Computed values

compound & symmetry & theory & remark & mean electron mass [m_e] \\
\hline
In3AuO6 & P-1 & SOGGA11 & - & 0.25 \\
tetragonal Mg2SiSe4 & I-42m & DFT-PBEsol & - & 0.24 \\
orthorhombic BaSrMgSb2 & Cmc2_1 & DFT-HSE06 & - & 0.29 \\
Al2TeSe4 & I4/m & DFT (LDA) & doubtful: the k-points may have missed a band edge, or a crossing of bands & 0.91 \\